According to r2SCAN meta-GGA, RaAgTeF (P4/nmm) has a r2SCAN electronic dielectric constant of 5.69.

According to a learned potential, quasi-harmonic to first order, on a structure that the potential relaxed and DFT didn't, AsMgRu (P4/nmm, No. 129) has a MLIP-predicted CLTE at T = 300 K, averaged over the three axes of 10.0 ×10⁻⁶ K⁻¹, a mean Grüneisen constant at 300 K using a machine-learned force field of 1.52, a MLIP-predicted isochoric thermal pressure coefficient at 300 K of 3.45 MPa/K, a MLIP-predicted coefficient of thermal expansion αa at 300 K of 5.6 ×10⁻⁶ K⁻¹, a linear thermal expansivity parallel to b at T = 300 K (machine-learned force field) of 5.6 ×10⁻⁶ K⁻¹ and a thermal expansion coefficient along the c axis at 300 K from a machine-learned potential of 18.9 ×10⁻⁶ K⁻¹.

Measurements on AlSb (F-43m) find a static permittivity of 11 (300 K). According to r2SCAN+rVV10, zinc-blende AlSb has a static εr of 11.4.

At the r2SCAN meta-GGA level, Er3Tl (Pm-3m, No. 221) shows a mass density of 10.73 g/cm^3, a ΔE vs. competing phases of 53 meV per atom and a Fermi-level density of states of 0.71 per eV per atom.

At the GGA-PBE level, Na3F2 (P-3m1) shows a cell volume per atom of 17.1 Å^3/atom.

When Cu2MgSe4Sn (I-42m) is measured, the density is 5.197 g/cm³ (tetragonal, polycrystal, calculated from X-ray cell). At the r2SCAN+rVV10 level, stannite Cu2MgSe4Sn shows a mass density of 5.13 g/cm^3, a ΔE vs. competing phases of 29 meV per atom and a cohesive energy of 3.65 eV per atom.

At the a calculation of masses (PBEsol's bands fitted to HSE06's, without spin-orbit coupling) level, Mg2Sb2Sr (P-3m1, No. 164) shows an electron complexity factor (HSE06) of 6.3, a density of states effective mass for electrons mde with the HSE06 hybrid functional of 1.06 m_e, a HSE06 electron effective mass along the lightest direction of 0.22 m_e, a me* (HSE06, heaviest direction) of 1.29 m_e, a minimum vertical separation between the two lowest conduction bands near the CBM (HSE06) of 1.18 eV and an assured Fermi surface complexity factor for electrons from HSE06 of 6.3.

At the r2SCAN meta-GGA level, CuZn2InO4 (P-3m1) shows a ΔHf of -1.49 eV per atom.

At the r2SCAN meta-GGA level, AsGePZn (I212121, No. 24) shows a cell volume per atom of 21.2 Å^3/atom.

At the r2SCAN+U level, Na2MnTeO6 (R3) shows a ΔHf of -1.76 eV per atom.

When KIO3 (P1) is measured, the density is 3930 kg/m³ (305 K). At the r2SCAN meta-GGA level, KIO3 (R3) shows a mass density of 4.00 g/cm^3, a ΔE vs. competing phases of -95 meV per atom and a cohesive energy of 3.12 eV per atom.

According to r2SCAN+rVV10, Al3BC3 (P63/mmc) has a net magnetization of 0.00 μB/atom.